First-principles data

Calculations on Rb$_{2}$CuVS$_{4}$ (010) (Fddd) (film thickness 6.6 Å) with HSE06 yield a γ$_{surf}$ of 0.21 J/m^2.
Calculations on NaSrGaF$_{6}$ (P312) with HSE06 yield a ΔE$_{f}$ of -3.28 eV per atom.
With PBEsol, we obtain for Li substituting for Mg (site 3 of 3) in Mg3ZnO4 (C2/m) (1 in 12) a computed largest spacing between adjacent energy levels near the Fermi level of 2.426 eV and a computed highest occupied to lowest unoccupied eigenvalue gap of 0.000 eV.
With PBEsol, we obtain for a neutral vacancy on the tellurium sublattice (V$_{\mathrm{Te}}$) (next to 2 Cd and 2 Hg) in Cd$_{3}$HgTe$_{4}$ (Pmm2) (32-atom cell, μ$_{i}$ = μ$_{i}$(pure element)) a formation energy E$_{f}$ of 1.91 eV.
With HSE06, we obtain for a neutral vacancy on the niobium sublattice (V$_{\mathrm{Nb}}$) (10-fold site) in a sheet of Nb$_{3}$Se$_{2}$ (simulation box of 45 atoms) an E$_{vac}$ − E$_{F}$ of 4.10 eV.
Calculations on a neutral nickel antisite on the hafnium site (Ni$_{\mathrm{Hf}}$) in Hf$_{2}$CoNi$_{3}$Si$_{4}$ (P$\bar{4}$m2) (simulation box of 40 atoms) with r²SCAN yield a mean outward relaxation of the nearest neighbours around the defect of 0.003 Å and a greatest distance moved by any host atom of 0.061 Å.
Calculations on a neutral tungsten antisite on the molybdenum site (W$_{\mathrm{Mo}}$) (next to 8 W) in Nb$_{2}$W$_{4}$Mo$_{3}$ (P$\bar{3}$m1) (simulation box of 36 atoms) with PBEsol yield an electronic density of states near the Fermi level (within about 0.4 eV) of 0.477 states/eV per atom.
With PET-OMat-S (machine-learned potential), we obtain for Pb$_{2}$Cd$_{2}$Sn$_{4}$Te$_{7}$S (Cm) a speed of sound (shear waves, polycrystal) of 1.359 km s⁻¹ and a Debye temperature from elastic constants of 141.0 K.
Calculations on a neutral N interstitial in Pt5CuP (P4/mmm) (28-atom cell, from the pure elements) with PET-OMAD-S (machine-learned potential) yield a formation energy E$_{f}$ of 2.10 eV.
With BEEF-vdW, we obtain for Ta$_{2}$Ti$_{3}$C$_{5}$ (Immm) an electronic density of states near the Fermi level (within about 0.2 eV) of 0.290 states/eV per atom.
With r²SCAN, we obtain for HfNb$_{2}$Mo$_{8}$ (100) (C2/m) (film thickness 7.8 Å) an E$_{vac}$ − E$_{F}$ of 3.90 eV.
With r²SCAN, we obtain for CrIr4Ru (Amm2) a crystal density of 18.64 g/cc, an avg. NN distance r$_{NN}$ of 2.647 Å, a lattice parameter a of 4.307 Å, a b-axis lattice constant of 2.709 Å, a lattice constant c of 14.08 Å and a mean Ru–neighbor distance (12 nearest neighbors) of 2.702 Å.
Calculations on TiTa$_{8}$ (100) (I4/mmm) (film thickness 9.8 Å) with r²SCAN+SOC yield an E$_{vac}$ − E$_{F}$ of 3.76 eV.
Calculations on the (100) surface of TmFe4Si2 (P42/mnm) (3.5 Å film) with PBEsol yield an avg. NN distance r$_{NN}$ of 2.270 Å, a slab thickness between the outermost nuclei of 3.037 Å and a minimum nearest-neighbour distance of 2.161 Å.
Calculations on HfTiN$_{2}$ (001) (I4$_{1}$/amd) (film thickness 6.5 Å) with r²SCAN+rVV10 yield an E$_{vac}$ − E$_{F}$ of 2.37 eV.
Calculations on Hf$_{5}$Zn (010) (Cmmm) (film thickness 19.4 Å) with r²SCAN yield an avg. NN distance r$_{NN}$ of 3.022 Å, a slab thickness between the outermost nuclei of 17.13 Å and a minimum nearest-neighbour distance of 2.958 Å.